DFT results

amorphous InGaZnO_x (In/Ga/Zn molar ratio 3/2/1), O atom (bonded to 1 In, 1 Ga and 1 Zn; 2.54 Å from the defect) at an O vacancy with one H 2.0 Å away (charge -1; as H on metal; the missing O was bonded to 3 In and 1 Ga; the metals nearest to the vacant site are Ga at 1.8 Å, In at 1.8 Å, In at 2.2 Å, In at 2.4 Å and Ga at 3.8 Å)
functional: DFT (r2SCAN)
remark: such values missed their lab check; a learned potential made the glass; it may ionize in a larger cell; metals trap two of the electrons, and in HSE06 such forms are almost never as stable as charge +1
C_Q(¹⁷O): 5.30 MHz
η (EFG): 0.27

amorphous InZnO_x (In/Zn = 1/5), O atom (bonded to 3 Zn; 2.91 Å from the defect) at interstitial H (charge -1; as H on metal; nearest metals Zn at 1.7 Å, Zn at 1.7 Å, Zn at 2.1 Å, Zn at 2.6 Å and In at 3.1 Å)
functional: HSE06 on r2SCAN geometries
remark: such values missed their lab check; a learned potential made the glass; usually not the lowest form at this charge
C_Q(¹⁷O): 4.80 MHz

amorphous InGaZnO_x (In/Ga/Zn molar ratio 1/4/1), O atom (bonded to 3 Ga at 1.83 to 2.10 Å), defect-free, quenched sample 4
functional: LAK on r2SCAN geometries
remark: such values missed their lab check; a learned potential made the glass
C_Q(¹⁷O): 5.16 MHz

amorphous InZnO_x (In/Zn = 5/1), O atom (bonded to 4 In; 2.94 Å from the defect) at interstitial H (charge +1; as a hydroxyl; nearest metals Zn at 2.5 Å, In at 2.6 Å, In at 2.7 Å, In at 2.9 Å and In at 3.1 Å)
functional: LAK on r2SCAN geometries
remark: such values missed their lab check; a learned potential made the glass; the sign means little, as η is near 1
C_Q(¹⁷O): 2.94 MHz

amorphous InGaZnO_x (In/Ga/Zn molar ratio 2/3/1), O atom (bonded to 2 In and 1 Ga; 3.74 Å from the defect) at an O vacancy (charge 0; the missing O was bonded to 1 In and 2 Ga; nearest metals Ga at 1.6 Å, In at 1.7 Å, Ga at 2.8 Å, Ga at 3.2 Å and Ga at 3.6 Å)
functional: DFT (r2SCAN)
remark: such values missed their lab check; a learned potential made the glass; includes a lasting rearrangement of the glass
C_Q(¹⁷O): 5.34 MHz
η (EFG): 0.29

amorphous GaZnO_x (Ga/Zn = 5/1), O atom (bonded to 4 Ga; to 3 Ga without the defect; 2.82 Å from the defect) at interstitial H (charge -1; as H on metal; nearest metals Ga at 1.6 Å, Zn at 2.0 Å, Ga at 3.1 Å, Zn at 3.1 Å and Zn at 3.2 Å)
functional: HSE06 on r2SCAN geometries
remark: such values missed their lab check; a learned potential made the glass; usually not the lowest form at this charge; includes a lasting rearrangement of the glass
C_Q(¹⁷O): 2.40 MHz

amorphous InGaZnO_x (In/Ga/Zn molar ratio 2/1/2), O atom (bonded to 2 In and 1 Ga; 2.74 Å from the defect) at an O vacancy with one H 3.5 Å away (charge -1; as H on metal; the missing O was bonded to 1 In, 1 Ga and 1 Zn; the metals nearest to the vacant site are Zn at 1.7 Å, In at 1.9 Å, In at 2.4 Å, Zn at 3.3 Å and In at 3.4 Å)
functional: HSE06 on r2SCAN geometries
remark: such values missed their lab check; a learned potential made the glass; it may ionize in a larger cell; metals trap two of the electrons, and in HSE06 such forms are almost never as stable as charge +1
C_Q(¹⁷O): 5.37 MHz

amorphous InGaO_x (In/Ga = 2/1), O atom (bonded to 2 In and 1 Ga; 2.64 Å from the defect) at an O vacancy (charge +2; the missing O was bonded to 2 In and 2 Ga; nearest metals Ga at 2.3 Å, Ga at 2.3 Å, In at 2.4 Å, In at 2.4 Å and In at 3.6 Å)
functional: DFT (r2SCAN)
remark: such values missed their lab check; a learned potential made the glass
C_Q(¹⁷O): 5.96 MHz
η (EFG): 0.27

Ga2O3 in the amorphous phase, O atom (bonded to 4 Ga at 1.87 to 2.25 Å), defect-free, quenched sample 5
functional: LAK on r2SCAN geometries
remark: such values missed their lab check; a learned potential made the glass
C_Q(¹⁷O): 4.01 MHz

amorphous InZnO_x (In/Zn = 1/2), O atom (bonded to 4 Zn at 1.92 to 2.20 Å), defect-free, quenched sample 3
functional: LAK on r2SCAN geometries
remark: such values missed their lab check; a learned potential made the glass
C_Q(¹⁷O): 2.14 MHz

amorphous InGaO_x (In/Ga = 1/2), O atom (bonded to 3 Ga at 1.86 to 1.97 Å), defect-free, quenched sample 8
functional: LAK on r2SCAN geometries
remark: such values missed their lab check; a learned potential made the glass
C_Q(¹⁷O): 5.32 MHz

amorphous In-Ga-Zn oxide (In:Ga:Zn = 1:1:2), O atom (bonded to 1 In and 3 Zn; 3.03 Å from the defect) at an O vacancy holding two H (charge 0; as two H on metals; the missing O was bonded to 1 In, 1 Ga and 2 Zn; nearest metals In at 2.1 Å, Zn at 2.1 Å, Zn at 2.1 Å, Ga at 2.5 Å and Zn at 3.4 Å)
functional: DFT (r2SCAN)
remark: such values missed their lab check; a learned potential made the glass
C_Q(¹⁷O): 4.17 MHz
η (EFG): 0.27

amorphous GaZnO_x (Ga/Zn = 2/1), O atom (bonded to 2 Ga and 1 Zn at 1.80 to 2.13 Å), defect-free, quenched sample 7
functional: r2SCAN with semicore states
remark: such values missed their lab check; a learned potential made the glass
C_Q(¹⁷O): 5.20 MHz

amorphous InGaO_x (In/Ga = 1/5), O atom (bonded to 1 In and 2 Ga; 1.62 Å from the defect) at an O vacancy holding two H (charge +2; as one H on metal and a hydroxyl; the missing O was bonded to 3 Ga; nearest metals Ga at 1.8 Å, Ga at 2.1 Å, Ga at 2.1 Å, Ga at 3.1 Å and Ga at 3.6 Å)
functional: HSE06 on r2SCAN geometries
remark: such values missed their lab check; a learned potential made the glass
C_Q(¹⁷O): 4.13 MHz

amorphous InGaZnO_x (In/Ga/Zn molar ratio 1/2/1), O atom (bonded to 1 In and 2 Ga; 3.77 Å from the defect) at an O vacancy (charge +2; the missing O was bonded to 1 In and 2 Ga; nearest metals Ga at 2.0 Å, In at 2.4 Å, Ga at 3.0 Å, Ga at 3.1 Å and Ga at 3.2 Å)
functional: LAK on r2SCAN geometries
remark: such values missed their lab check; a learned potential made the glass
C_Q(¹⁷O): 3.98 MHz

amorphous InGaZnO_x (In/Ga/Zn molar ratio 1/3/6), O atom (bonded to 1 In, 1 Ga and 1 Zn; 2.88 Å from the defect) at an O vacancy (charge +2; the missing O was bonded to 1 Ga and 3 Zn; nearest metals Zn at 2.0 Å, Zn at 2.1 Å, Zn at 2.1 Å, Ga at 2.5 Å and Zn at 3.2 Å)
functional: LAK on r2SCAN geometries
remark: such values missed their lab check; a learned potential made the glass
C_Q(¹⁷O): 4.59 MHz